Calculations on Y7NiPd2 (Cmc21) with BEEF-vdW yield a ρ of 5.54 g/cc, an E_hull (compound itself excluded from the hull) of 13 meV/atom and a D(EF) of 1.47 per eV per atom.